DFT results

According to DFT-HSE06, Co₃PdNi₂(112̄0) [P3m1, trigonal] (5.1 Å thick layer) has a theoretical band gap of 0.00 eV. At the DFT-r2SCAN level, CoIn₈ [P6̄2m, hexagonal] shows a theoretical band gap of 0.00 eV. As measured, BaMoO4 (scheelite, I41/a) has an optical gap of 4.5 eV (powder, ball-milled 5 h at 500 rpm, crystallite size 24 nm, UV-Vis absorption). According to HLE17, BaMoO₄ [P2₁/m, monoclinic] has a theoretical band gap of 4.30 eV. According to DFT-HSE06, Ag₈Al(100) [I4/mmm, tetragonal] (17.1 Å thick layer) has a theoretical band gap of 0.00 eV. At the rMS-RPBEl level, ScBi₂SeS₃Cl [Cm, monoclinic] shows a theoretical band gap of 1.81 eV. At the DFT-HSE06 level, FrRbK₂BrCl₃ [Pm, monoclinic] shows a theoretical band gap of 5.66 eV. According to HISS, a (11-20) film of RbRuF6 (about 8 Å thick) has a theoretical band gap of 4.96 eV. At the DFT-HSE06 level, LaY₄Se₅(112̄0) [R3̄m, rhombohedral] (4.0 Å thick layer) shows a theoretical band gap of 0.00 eV. At the DFT-HSE06 level, Au8Ag3 [C2/m] shows a theoretical band gap of 0.00 eV. According to HSE12s, SrCaHgAs₂ [Cmc2₁, orthorhombic] has a theoretical band gap of 0.80 eV. According to MS0, K₂MnH₆(110) [Fm3̄m, cubic] (5.7 Å thick layer) has a theoretical band gap of 3.79 eV. At the DFT-PBEsol level, La₂Pd₂Ge(101) [P4/mbm, tetragonal] (10.6 Å thick layer) shows a theoretical band gap of 0.00 eV.